Relaxed structures from a DFT study of the C vacancy at the Si core of the basal 90° Shockley partial in SiC (P63mc)

They can include metastable forms and reference structures, such as a clean host or a free molecule. Learned potentials proposed many of the starting structures, and made any amorphous part.

The defect in the dipole's cell (C447Si448, charge +1, net moment 1 μB), relaxed in r2SCAN:
895
Lattice="19.5304 -20.1947 -1.4829 17.7455 20.1947 1.5496 0 0 12.3107" pbc="T T T"
C 7.009 -2.98 -0.083
Si 5.331 -2.254 -0.1
C 19.106 -17.966 -0.024
Si 20.905 -17.343 -0.027
C 15.702 -15.402 -0.006
C 20.986 -15.449 -0.005
Si 17.474 -14.787 -0.001
Si 22.779 -14.827 0
C 17.504 -12.899 0.017
C 22.815 -12.921 0.025
Si 15.739 -12.271 0.017
Si 21.043 -12.285 0.024
Si 26.389 -12.317 0.049
C 10.428 -10.417 0.021
C 15.736 -10.394 0.034
C 21.052 -10.39 0.041
Si 13.963 -9.776 0.033
Si 19.272 -9.758 0.041
C 8.647 -7.953 0.004
Si 10.419 -7.356 0.036
Si 6.933 -4.853 -0.032
C 33.701 -2.792 0.022
C 28.149 -2.558 0.047
Si 31.927 -2.127 0.02
C 26.398 -10.398 0.055
Si 24.618 -9.751 0.051
C 13.94 -7.899 0.05
C 19.249 -7.862 0.059
C 24.613 -7.831 0.064
C 29.969 -7.824 0.061
Si 15.695 -7.257 0.059
Si 21.02 -7.231 0.064
Si 26.395 -7.184 0.068
C 10.411 -5.508 0.061
C 15.643 -5.374 0.082
C 20.966 -5.338 0.082
C 26.377 -5.254 0.081
C 31.797 -5.298 0.052
Si 12.137 -4.818 0.083
Si 17.39 -4.726 0.086
Si 22.734 -4.695 0.088
Si 28.168 -4.59 0.059
C 12.083 -2.933 0.13
C 17.277 -2.834 0.107
C 22.621 -2.799 0.111
Si 15.48 -2.218 0.12
Si 20.79 -2.187 0.108
Si 26.195 -2.079 0.108
C 15.257 -0.333 0.147
C 20.58 -0.303 0.125
Si 18.77 0.324 0.12
Si 10.319 -2.408 0.156
C 25.8 -0.227 0.202
Si 13.428 0.279 0.195
Si 24.019 0.371 0.152
C 9.896 -0.574 0.453
C 8.308 -0.559 1.103
Si 7.888 -2.392 1.443
C 2.928 -0.318 1.42
Si 4.758 0.292 1.37
C 4.938 2.183 1.434
Si 6.779 2.767 1.441
Si 18.257 -17.325 1.52
C 23.658 -15.471 1.535
C 18.334 -15.435 1.534
Si 14.838 -14.77 1.536
Si 20.116 -14.808 1.538
Si 7.766 -7.351 1.537
C 7.778 -5.495 1.521
C 4.433 -2.876 1.451
Si 2.71 -2.213 1.457
Si 34.662 -2.177 1.546
C 34.876 -0.284 1.512
Si 36.685 0.338 1.514
C 31.624 2.347 1.514
Si 33.393 2.918 1.528
Si 28.183 3.012 1.51
C 6.821 4.676 1.497
C 28.188 4.856 1.537
Si 29.953 5.455 1.541
Si 10.429 10.436 1.549
C 15.797 12.314 1.539
C 21.098 12.283 1.536
Si 17.583 12.934 1.534
Si 22.87 12.887 1.536
Si 12.236 12.98 1.543
C 17.639 14.828 1.515
C 22.906 14.763 1.514
Si 14.087 15.498 1.522
Si 19.432 15.453 1.507
C 19.548 17.351 1.477
Si 17.805 17.999 1.483
C 14.857 -12.891 1.553
C 20.153 -12.91 1.559
C 25.489 -12.946 1.58
Si 13.092 -12.269 1.553
Si 18.387 -12.277 1.56
Si 23.713 -12.297 1.57
C 13.087 -10.405 1.567
C 18.389 -10.39 1.577
C 23.724 -10.391 1.585
Si 11.313 -9.806 1.564
Si 16.613 -9.762 1.577
Si 21.941 -9.756 1.584
Si 27.289 -9.754 1.597
C 11.301 -7.945 1.575
C 16.587 -7.873 1.595
C 21.926 -7.851 1.6
C 27.291 -7.823 1.604
Si 13.052 -7.296 1.591
Si 18.35 -7.242 1.601
Si 23.703 -7.214 1.606
Si 29.075 -7.184 1.599
C 13.017 -5.424 1.618
C 18.293 -5.354 1.621
C 23.662 -5.312 1.623
C 29.08 -5.242 1.598
Si 9.54 -4.918 1.602
Si 14.75 -4.751 1.626
Si 20.051 -4.714 1.625
Si 25.439 -4.653 1.63
Si 30.902 -4.651 1.589
C 19.934 -2.821 1.644
C 30.941 -2.698 1.577
Si 18.124 -2.201 1.647
Si 29.091 -2.156 1.646
Si 31.431 0.499 1.56
C 10.511 2.085 1.649
C 15.941 2.203 1.645
C 21.256 2.228 1.631
C 26.464 2.359 1.592
Si 12.305 2.769 1.646
Si 17.703 2.838 1.632
Si 22.991 2.878 1.623
C 12.238 4.673 1.604
C 17.617 4.727 1.604
C 22.926 4.759 1.596
Si 8.628 5.285 1.563
Si 14.021 5.332 1.601
Si 19.38 5.366 1.597
Si 24.667 5.429 1.583
C 8.636 7.219 1.558
C 13.992 7.241 1.579
C 19.34 7.258 1.577
C 24.645 7.297 1.57
C 29.956 7.32 1.56
Si 12.204 7.864 1.572
Si 17.558 7.881 1.576
Si 22.87 7.894 1.572
Si 28.181 7.922 1.56
C 12.205 9.78 1.556
C 17.549 9.773 1.558
C 22.857 9.765 1.559
Si 15.775 10.41 1.555
Si 21.088 10.397 1.555
Si 26.397 10.38 1.562
C 9.556 -3.088 1.666
C 14.651 -2.859 1.657
C 25.354 -2.747 1.658
Si 12.866 -2.26 1.679
Si 23.485 -2.162 1.655
C 17.923 -0.316 1.66
C 23.238 -0.282 1.696
Si 16.107 0.31 1.676
Si 21.426 0.338 1.667
Si 26.698 0.513 1.677
C 12.578 -0.377 1.761
Si 10.705 0.185 1.892
Si 29.201 0.377 2.606
Si 7.492 0.206 2.75
C 5.617 -0.36 2.881
Si 6.933 -4.853 3.046
C 7.009 -2.98 2.995
Si 5.331 -2.254 2.978
C 32.283 -0.252 3.04
Si 2.073 0.322 2.968
C 7.686 2.104 2.97
C 2.242 2.214 2.99
C 29.028 2.298 2.986
Si 4.058 2.826 2.982
Si 5.932 5.331 3.037
C 20.286 14.808 3.05
Si 22.068 15.422 3.044
C 16.885 17.368 3.027
C 19.108 -17.967 3.056
Si 20.907 -17.343 3.052
C 15.693 -15.421 3.071
C 20.987 -15.45 3.073
Si 17.468 -14.796 3.076
Si 22.779 -14.827 3.079
C 17.501 -12.904 3.094
C 22.816 -12.921 3.103
Si 15.738 -12.272 3.095
Si 21.043 -12.285 3.102
Si 26.389 -12.318 3.127
C 10.429 -10.418 3.098
C 15.736 -10.394 3.111
C 21.052 -10.39 3.119
C 26.397 -10.399 3.133
Si 13.963 -9.777 3.11
Si 19.272 -9.758 3.12
Si 24.616 -9.754 3.129
C 8.647 -7.953 3.082
C 13.94 -7.899 3.128
C 19.249 -7.862 3.137
C 24.609 -7.838 3.142
C 29.97 -7.828 3.139
Si 10.419 -7.356 3.114
Si 15.695 -7.257 3.137
Si 21.02 -7.232 3.142
Si 26.389 -7.195 3.147
C 10.41 -5.508 3.139
C 31.805 -5.308 3.117
C 33.727 -2.806 3.089
Si 31.968 -2.135 3.097
Si 34.065 0.361 3.056
C 34.218 2.25 3.064
Si 9.546 2.691 3.14
Si 25.594 2.951 3.143
Si 30.777 2.953 3.054
C 9.529 4.626 3.12
C 14.937 4.711 3.145
C 20.279 4.737 3.139
C 25.558 4.815 3.113
C 30.811 4.819 3.08
Si 11.321 5.296 3.134
Si 16.71 5.354 3.139
Si 22.032 5.381 3.131
Si 27.309 5.458 3.082
C 11.311 7.22 3.113
C 16.672 7.253 3.118
C 21.997 7.266 3.113
C 27.298 7.318 3.095
Si 9.531 7.863 3.098
Si 14.885 7.874 3.115
Si 20.22 7.884 3.113
Si 25.523 7.91 3.105
C 9.536 9.788 3.088
C 14.881 9.775 3.097
C 20.207 9.767 3.097
C 25.512 9.77 3.101
Si 13.104 10.417 3.093
Si 18.438 10.405 3.093
Si 23.738 10.385 3.095
C 13.123 12.333 3.079
C 18.455 12.301 3.075
C 23.738 12.258 3.079
Si 14.917 12.948 3.074
Si 20.233 12.919 3.071
C 14.968 14.848 3.057
Si 16.774 15.469 3.051
C 15.643 -5.374 3.16
C 20.966 -5.34 3.16
C 26.37 -5.277 3.161
Si 12.137 -4.818 3.161
Si 17.39 -4.727 3.164
Si 22.733 -4.696 3.166
Si 28.163 -4.635 3.155
C 12.082 -2.933 3.208
C 17.276 -2.835 3.184
C 22.621 -2.802 3.188
C 28.135 -2.695 3.168
Si 10.318 -2.408 3.234
Si 15.48 -2.218 3.197
Si 20.792 -2.19 3.184
Si 26.242 -2.101 3.203
C 15.256 -0.333 3.224
C 20.586 -0.306 3.198
Si 18.774 0.323 3.195
Si 24.114 0.377 3.215
C 13.247 2.171 3.197
C 18.611 2.215 3.173
C 23.89 2.256 3.159
Si 15.02 2.818 3.179
Si 20.361 2.852 3.165
C 26.017 -0.213 3.275
Si 13.427 0.279 3.273
C 9.896 -0.574 3.531
C 8.308 -0.559 4.18
C 29.674 -0.24 4.379
Si 4.758 0.292 4.449
C 4.433 -2.876 4.529
Si 7.888 -2.392 4.521
Si 2.71 -2.213 4.535
C 2.928 -0.318 4.499
C 4.938 2.183 4.512
Si 6.779 2.767 4.519
C 18.004 19.894 4.535
Si 18.25 -17.329 4.596
C 23.658 -15.472 4.613
C 18.33 -15.439 4.612
Si 14.837 -14.772 4.612
Si 20.114 -14.81 4.615
C 14.858 -12.892 4.63
C 20.152 -12.912 4.636
Si 13.093 -12.27 4.629
Si 18.385 -12.28 4.637
Si 23.713 -12.297 4.648
C 13.088 -10.406 4.644
Si 11.313 -9.806 4.64
Si 7.765 -7.351 4.614
C 7.777 -5.495 4.599
C 31.007 -2.775 4.641
Si 34.67 -2.182 4.624
Si 29.223 -2.084 4.625
C 34.89 -0.288 4.598
Si 36.692 0.336 4.598
Si 31.445 0.384 4.558
C 31.594 2.276 4.587
Si 33.37 2.889 4.603
Si 28.184 2.973 4.571
C 6.821 4.676 4.575
C 28.193 4.835 4.597
Si 8.628 5.285 4.641
Si 29.951 5.451 4.62
C 8.637 7.218 4.636
C 24.646 7.293 4.643
C 29.954 7.318 4.638
Si 12.205 7.863 4.65
Si 22.871 7.892 4.648
Si 28.182 7.92 4.635
C 12.206 9.779 4.633
C 17.55 9.773 4.636
C 22.857 9.764 4.636
Si 10.429 10.433 4.628
Si 15.775 10.409 4.632
Si 21.089 10.396 4.632
Si 26.397 10.379 4.639
C 15.797 12.313 4.615
C 21.098 12.283 4.614
Si 17.583 12.933 4.611
Si 22.87 12.886 4.613
Si 12.238 12.974 4.615
C 17.64 14.827 4.591
C 22.906 14.763 4.591
Si 14.096 15.489 4.595
Si 19.432 15.453 4.584
C 19.55 17.35 4.554
Si 17.807 17.998 4.559
C 25.489 -12.947 4.658
C 18.388 -10.392 4.654
C 23.724 -10.392 4.664
Si 16.613 -9.762 4.654
Si 21.941 -9.756 4.662
Si 27.29 -9.754 4.676
C 11.301 -7.946 4.653
C 16.587 -7.874 4.673
C 21.926 -7.851 4.678
C 27.293 -7.826 4.683
Si 13.052 -7.297 4.669
Si 18.35 -7.242 4.678
Si 23.703 -7.214 4.684
Si 29.079 -7.188 4.683
C 13.017 -5.424 4.695
C 18.293 -5.355 4.698
C 23.662 -5.313 4.7
C 29.095 -5.259 4.681
Si 9.54 -4.918 4.679
Si 14.75 -4.751 4.704
Si 20.051 -4.715 4.702
Si 25.439 -4.653 4.706
Si 30.927 -4.673 4.665
C 9.555 -3.088 4.744
C 14.65 -2.859 4.734
C 19.933 -2.822 4.72
C 25.353 -2.746 4.73
Si 18.124 -2.202 4.723
Si 23.493 -2.163 4.726
C 17.923 -0.317 4.734
C 23.275 -0.28 4.744
Si 21.443 0.339 4.726
C 10.511 2.085 4.727
C 15.941 2.202 4.721
C 21.262 2.228 4.703
C 26.444 2.374 4.689
Si 12.305 2.769 4.724
Si 17.703 2.838 4.707
Si 22.999 2.873 4.697
C 12.238 4.672 4.681
C 17.616 4.727 4.681
C 22.928 4.756 4.669
Si 14.022 5.332 4.679
Si 19.38 5.366 4.674
Si 24.67 5.423 4.653
C 13.993 7.24 4.656
C 19.34 7.258 4.654
Si 17.559 7.881 4.653
Si 12.866 -2.26 4.756
C 12.577 -0.377 4.839
Si 16.107 0.309 4.752
Si 26.679 0.537 4.918
Si 10.705 0.185 4.97
Si 7.491 0.206 5.828
Si 28.854 0.54 5.862
C 5.617 -0.36 5.959
Si 2.074 0.322 6.049
C 7.686 2.104 6.048
C 19.103 -17.968 6.133
Si 20.903 -17.344 6.129
C 15.691 -15.422 6.148
Si 6.932 -4.853 6.123
C 7.008 -2.98 6.073
Si 5.33 -2.254 6.056
C 32.248 -0.266 6.105
Si 34.045 0.353 6.131
C 2.242 2.213 6.069
C 34.209 2.242 6.141
C 29.025 2.383 6.105
Si 4.058 2.826 6.06
Si 30.777 2.948 6.13
Si 5.932 5.331 6.115
Si 20.232 12.919 6.149
C 14.971 14.844 6.135
C 20.286 14.808 6.127
Si 22.068 15.422 6.122
Si 16.776 15.466 6.128
C 16.891 17.364 6.105
C 20.985 -15.45 6.151
Si 17.466 -14.798 6.153
Si 22.778 -14.827 6.156
C 17.5 -12.906 6.172
C 22.815 -12.922 6.181
Si 15.738 -12.272 6.172
Si 21.042 -12.286 6.179
Si 26.389 -12.318 6.205
C 10.428 -10.419 6.175
C 15.736 -10.395 6.189
C 21.051 -10.391 6.197
C 26.398 -10.399 6.211
Si 13.963 -9.777 6.187
Si 19.272 -9.759 6.197
Si 24.618 -9.751 6.206
C 8.646 -7.954 6.159
C 13.94 -7.899 6.205
C 19.249 -7.862 6.214
C 24.613 -7.833 6.22
C 29.972 -7.832 6.221
Si 10.418 -7.357 6.191
Si 15.695 -7.257 6.214
Si 21.02 -7.231 6.219
Si 26.396 -7.184 6.223
C 10.41 -5.508 6.216
C 15.643 -5.374 6.238
C 20.966 -5.339 6.237
C 26.38 -5.26 6.235
C 31.811 -5.321 6.204
Si 12.137 -4.818 6.238
Si 17.39 -4.727 6.241
Si 22.733 -4.695 6.242
Si 28.177 -4.588 6.21
C 33.735 -2.811 6.169
C 28.172 -2.611 6.185
Si 31.971 -2.155 6.166
C 18.61 2.215 6.247
C 23.875 2.256 6.243
Si 9.546 2.691 6.218
Si 20.36 2.851 6.238
Si 25.577 2.966 6.223
C 9.529 4.626 6.198
C 14.937 4.711 6.223
C 20.279 4.736 6.214
C 25.552 4.824 6.193
C 30.817 4.817 6.153
Si 11.322 5.295 6.211
Si 16.711 5.354 6.216
Si 22.033 5.381 6.206
Si 27.308 5.451 6.151
C 11.311 7.22 6.191
C 16.672 7.253 6.195
C 21.998 7.266 6.189
C 27.3 7.314 6.168
Si 9.531 7.862 6.176
Si 14.885 7.873 6.192
Si 20.22 7.884 6.19
Si 25.523 7.908 6.179
C 9.537 9.786 6.167
C 14.881 9.775 6.174
C 20.207 9.767 6.174
C 25.512 9.768 6.178
Si 13.104 10.416 6.17
Si 18.437 10.405 6.171
Si 23.738 10.384 6.173
C 13.123 12.332 6.156
C 18.455 12.301 6.153
C 23.738 12.257 6.157
Si 14.918 12.946 6.152
C 12.082 -2.933 6.286
C 17.276 -2.834 6.261
C 22.622 -2.799 6.259
Si 10.319 -2.408 6.312
Si 15.48 -2.218 6.274
Si 20.793 -2.188 6.257
Si 26.227 -2.082 6.275
C 15.256 -0.333 6.301
C 20.591 -0.304 6.262
Si 18.775 0.324 6.265
Si 24.062 0.368 6.314
C 13.247 2.171 6.274
Si 15.021 2.818 6.256
C 25.86 -0.225 6.403
Si 13.428 0.279 6.35
C 9.896 -0.574 6.609
C 8.308 -0.559 7.258
C 29.616 -0.198 7.477
Si 4.758 0.292 7.527
C 4.433 -2.876 7.608
Si 7.888 -2.392 7.598
Si 2.709 -2.213 7.615
C 2.927 -0.318 7.579
Si 31.407 0.39 7.617
C 4.938 2.183 7.59
Si 6.779 2.766 7.597
C 19.55 17.35 7.633
Si 17.808 17.997 7.639
C 18.006 19.893 7.619
Si 18.247 -17.329 7.673
C 23.658 -15.472 7.691
C 18.329 -15.439 7.689
Si 14.836 -14.772 7.688
Si 20.113 -14.81 7.693
C 14.858 -12.891 7.707
C 20.152 -12.912 7.714
C 25.488 -12.947 7.736
Si 13.093 -12.268 7.706
Si 18.384 -12.28 7.714
Si 23.713 -12.297 7.726
C 13.088 -10.404 7.722
C 18.388 -10.392 7.731
C 23.724 -10.39 7.741
Si 11.312 -9.807 7.718
Si 16.613 -9.762 7.732
Si 21.941 -9.755 7.739
C 11.3 -7.946 7.73
Si 7.765 -7.351 7.692
Si 13.052 -7.297 7.746
C 7.778 -5.495 7.677
Si 30.921 -4.662 7.739
C 30.994 -2.759 7.714
Si 34.666 -2.183 7.703
Si 29.206 -2.056 7.683
C 34.874 -0.289 7.677
Si 36.682 0.336 7.676
C 31.589 2.276 7.666
Si 33.364 2.886 7.68
Si 28.172 3.015 7.66
C 6.821 4.675 7.653
C 22.924 4.76 7.747
C 28.184 4.861 7.686
Si 8.628 5.285 7.719
Si 24.664 5.434 7.729
Si 29.952 5.453 7.694
C 8.637 7.218 7.714
C 13.993 7.24 7.734
C 19.341 7.258 7.732
C 24.644 7.301 7.72
C 29.956 7.319 7.714
Si 12.205 7.863 7.728
Si 17.559 7.88 7.731
Si 22.869 7.895 7.725
Si 28.182 7.919 7.711
C 12.207 9.778 7.712
C 17.55 9.772 7.713
C 22.856 9.766 7.714
Si 10.43 10.432 7.707
Si 15.775 10.409 7.711
Si 21.088 10.397 7.71
Si 26.397 10.379 7.716
C 15.796 12.312 7.694
C 21.097 12.284 7.692
Si 17.582 12.933 7.689
Si 22.87 12.887 7.691
Si 12.241 12.97 7.698
C 17.64 14.826 7.671
C 22.906 14.763 7.669
Si 14.098 15.484 7.675
Si 19.432 15.452 7.662
Si 27.29 -9.751 7.753
C 16.587 -7.873 7.75
C 21.926 -7.851 7.756
C 27.294 -7.821 7.76
Si 18.35 -7.241 7.756
Si 23.703 -7.212 7.76
Si 29.077 -7.176 7.756
C 13.017 -5.424 7.773
C 18.293 -5.354 7.776
C 23.662 -5.312 7.776
C 29.089 -5.237 7.751
Si 9.54 -4.918 7.757
Si 14.75 -4.751 7.781
Si 20.051 -4.713 7.779
Si 25.44 -4.651 7.781
C 9.556 -3.088 7.822
C 14.651 -2.858 7.812
C 19.934 -2.819 7.795
C 25.348 -2.751 7.805
Si 12.866 -2.26 7.834
Si 18.124 -2.2 7.8
Si 23.481 -2.16 7.803
C 17.925 -0.315 7.809
C 23.211 -0.282 7.83
Si 16.108 0.31 7.828
Si 21.414 0.339 7.808
C 10.511 2.085 7.804
C 15.941 2.203 7.798
C 21.249 2.229 7.781
C 26.434 2.386 7.767
Si 12.305 2.769 7.801
Si 17.703 2.838 7.784
Si 22.984 2.878 7.773
C 12.238 4.673 7.759
C 17.617 4.727 7.758
Si 14.022 5.332 7.756
Si 19.381 5.365 7.751
C 12.578 -0.377 7.916
Si 10.705 0.185 8.047
Si 26.612 0.543 7.994
Si 7.492 0.206 8.906
C 5.618 -0.36 9.037
Si 28.806 0.551 8.974
Si 5.331 -2.254 9.134
Si 2.068 0.322 9.127
C 7.686 2.104 9.126
C 2.24 2.213 9.146
Si 4.057 2.826 9.138
C 19.101 -17.967 9.21
Si 20.903 -17.344 9.206
C 20.985 -15.45 9.228
C 15.691 -15.419 9.226
Si 17.467 -14.796 9.231
Si 22.778 -14.827 9.233
C 17.5 -12.904 9.25
Si 15.738 -12.271 9.249
C 8.646 -7.953 9.237
Si 6.933 -4.853 9.201
C 7.009 -2.98 9.15
C 33.724 -2.806 9.248
Si 31.958 -2.146 9.241
C 32.214 -0.257 9.184
Si 34.022 0.355 9.207
C 34.204 2.243 9.218
C 29.01 2.393 9.189
Si 30.771 2.949 9.205
C 30.814 4.818 9.231
Si 5.931 5.331 9.193
Si 27.3 5.469 9.231
C 27.297 7.325 9.248
C 9.536 9.787 9.245
Si 13.105 10.416 9.25
Si 18.437 10.405 9.249
C 13.124 12.33 9.239
C 18.454 12.301 9.232
C 23.738 12.258 9.234
Si 14.918 12.946 9.232
Si 20.232 12.919 9.227
C 14.971 14.844 9.217
C 20.285 14.808 9.206
Si 22.067 15.422 9.2
Si 16.775 15.467 9.208
C 16.89 17.365 9.185
C 22.815 -12.921 9.259
Si 21.043 -12.285 9.256
Si 26.389 -12.317 9.282
C 10.428 -10.417 9.254
C 15.736 -10.394 9.266
C 21.051 -10.39 9.274
C 26.398 -10.397 9.288
Si 13.962 -9.776 9.265
Si 19.272 -9.758 9.274
Si 24.618 -9.75 9.284
C 13.94 -7.899 9.283
C 19.249 -7.862 9.292
C 24.613 -7.831 9.297
C 29.969 -7.822 9.297
Si 10.419 -7.357 9.269
Si 15.695 -7.257 9.292
Si 21.02 -7.231 9.297
Si 26.395 -7.182 9.3
C 10.411 -5.508 9.294
C 15.643 -5.373 9.315
C 20.966 -5.338 9.315
C 26.379 -5.258 9.313
C 31.805 -5.312 9.281
Si 12.137 -4.818 9.316
Si 17.39 -4.726 9.319
Si 22.733 -4.695 9.319
Si 28.171 -4.576 9.283
C 17.278 -2.833 9.339
C 22.617 -2.8 9.339
C 28.16 -2.595 9.264
Si 20.788 -2.186 9.337
Si 26.209 -2.082 9.346
C 20.573 -0.303 9.347
Si 18.768 0.324 9.347
C 18.606 2.216 9.327
C 23.859 2.261 9.317
Si 9.546 2.691 9.296
Si 15.021 2.818 9.334
Si 20.356 2.853 9.318
Si 25.554 2.985 9.29
C 9.529 4.626 9.275
C 14.938 4.711 9.301
C 20.278 4.738 9.294
C 25.544 4.839 9.269
Si 11.322 5.296 9.289
Si 16.711 5.354 9.294
Si 22.032 5.383 9.285
C 11.311 7.221 9.268
C 16.672 7.253 9.273
C 21.998 7.267 9.268
Si 9.531 7.863 9.254
Si 14.885 7.873 9.27
Si 20.22 7.884 9.268
Si 25.52 7.913 9.258
C 14.882 9.774 9.253
C 20.207 9.768 9.252
C 25.511 9.771 9.256
Si 23.737 10.386 9.25
C 12.082 -2.933 9.363
Si 10.319 -2.408 9.389
Si 15.481 -2.218 9.352
C 15.258 -0.333 9.378
Si 13.429 0.279 9.428
Si 24.01 0.37 9.381
C 13.248 2.171 9.352
C 25.791 -0.228 9.457
C 9.896 -0.574 9.686
C 8.309 -0.559 10.336
C 29.607 -0.193 10.605
Si 4.758 0.292 10.604
C 4.433 -2.876 10.685
Si 7.888 -2.392 10.676
Si 2.71 -2.213 10.691
C 2.928 -0.318 10.654
Si 31.391 0.405 10.71
C 4.938 2.183 10.667
C 31.589 2.283 10.742
Si 6.779 2.766 10.674
Si 28.153 3.038 10.725
C 6.821 4.675 10.73
C 22.906 14.763 10.747
Si 19.431 15.453 10.741
C 19.546 17.351 10.712
Si 17.803 17.998 10.719
C 17.994 19.894 10.699
Si 18.251 -17.327 10.751
C 23.658 -15.471 10.768
C 18.331 -15.436 10.767
Si 14.84 -14.766 10.767
Si 20.114 -14.809 10.77
C 14.858 -12.888 10.785
C 20.152 -12.911 10.791
C 25.488 -12.946 10.813
Si 13.093 -12.267 10.784
Si 18.386 -12.277 10.791
Si 23.713 -12.296 10.803
C 13.087 -10.404 10.8
C 18.389 -10.39 10.809
C 23.724 -10.389 10.818
Si 11.312 -9.806 10.796
Si 16.613 -9.762 10.809
Si 21.941 -9.755 10.817
Si 27.29 -9.75 10.831
C 11.3 -7.945 10.808
C 16.587 -7.873 10.828
C 21.926 -7.851 10.833
C 27.293 -7.818 10.838
Si 7.765 -7.351 10.77
Si 13.052 -7.296 10.824
Si 18.35 -7.241 10.833
Si 23.703 -7.213 10.838
Si 29.074 -7.172 10.833
C 7.778 -5.495 10.754
C 29.084 -5.225 10.829
Si 9.54 -4.918 10.834
Si 30.916 -4.653 10.816
C 30.982 -2.748 10.795
Si 34.65 -2.179 10.784
Si 29.196 -2.049 10.773
C 34.844 -0.283 10.762
Si 36.669 0.338 10.756
C 26.409 2.415 10.828
Si 33.366 2.891 10.756
C 12.239 4.673 10.837
C 17.617 4.727 10.837
C 22.923 4.761 10.828
C 28.18 4.875 10.766
Si 8.628 5.285 10.796
Si 14.022 5.332 10.834
Si 19.381 5.366 10.83
Si 24.664 5.433 10.814
Si 29.952 5.459 10.771
C 8.636 7.219 10.792
C 13.992 7.241 10.812
C 19.341 7.258 10.81
C 24.645 7.3 10.802
C 29.955 7.323 10.792
Si 12.204 7.864 10.806
Si 17.559 7.881 10.809
Si 22.869 7.895 10.804
Si 28.18 7.922 10.792
C 12.206 9.781 10.791
C 17.549 9.773 10.792
C 22.856 9.765 10.792
Si 10.428 10.437 10.784
Si 15.775 10.41 10.789
Si 21.088 10.397 10.788
Si 26.396 10.38 10.795
C 15.796 12.314 10.774
C 21.098 12.284 10.769
Si 17.582 12.934 10.768
Si 22.87 12.887 10.769
Si 12.238 12.976 10.775
C 17.638 14.828 10.75
Si 14.094 15.489 10.752
C 13.018 -5.423 10.851
C 18.294 -5.353 10.854
C 23.661 -5.312 10.855
Si 14.75 -4.751 10.859
Si 20.051 -4.713 10.857
Si 25.437 -4.651 10.856
C 9.556 -3.088 10.899
C 14.651 -2.858 10.889
C 19.935 -2.819 10.876
C 25.341 -2.752 10.881
Si 12.867 -2.26 10.912
Si 18.124 -2.2 10.88
Si 23.474 -2.158 10.882
C 17.924 -0.315 10.892
C 23.199 -0.279 10.916
Si 16.108 0.31 10.909
Si 21.405 0.339 10.892
C 10.512 2.085 10.882
C 15.94 2.203 10.878
C 21.248 2.23 10.862
Si 12.305 2.769 10.879
Si 17.702 2.838 10.864
Si 22.983 2.88 10.854
C 12.579 -0.377 10.994
Si 26.517 0.562 10.993
Si 10.706 0.185 11.125
Si 28.637 0.646 11.912
Si 7.492 0.206 11.983
C 5.618 -0.36 12.114
Si 2.072 0.322 12.201
C 7.686 2.104 12.203
C 2.241 2.214 12.222
Si 4.057 2.826 12.214
C 32.146 -0.234 12.302
Si 34.007 0.366 12.303
C 34.206 2.25 12.298
C 29.021 2.408 12.256
Si 30.786 2.961 12.279
C 30.815 4.825 12.307
Si 5.931 5.331 12.27
Si 27.303 5.465 12.32
C 11.311 7.221 12.346
C 21.997 7.267 12.347
C 27.298 7.323 12.33
Si 9.531 7.863 12.331
Si 14.885 7.874 12.348
Si 20.22 7.884 12.346
Si 25.521 7.912 12.339
C 9.536 9.789 12.322
C 14.88 9.776 12.331
C 20.207 9.768 12.33
C 25.511 9.771 12.335
Si 13.103 10.419 12.328
Si 18.437 10.405 12.327
Si 23.737 10.385 12.328
C 13.121 12.337 12.317
C 18.455 12.301 12.309
C 23.738 12.258 12.312
Si 14.916 12.95 12.311
Si 20.233 12.919 12.305
C 20.286 14.808 12.283
C 14.966 14.85 12.297
Si 22.068 15.422 12.277
Si 16.771 15.47 12.286
C 16.878 17.37 12.265
C 13.247 2.171 12.43
C 18.608 2.216 12.407
C 23.867 2.26 12.399
Si 9.546 2.691 12.373
Si 15.021 2.819 12.412
Si 20.358 2.852 12.399
Si 25.568 2.974 12.378
C 9.529 4.626 12.353
C 14.937 4.711 12.379
C 20.278 4.737 12.373
C 25.549 4.83 12.356
Si 11.321 5.296 12.366
Si 16.711 5.354 12.372
Si 22.032 5.383 12.365
C 16.672 7.253 12.351
C 18.001 19.894 13.768
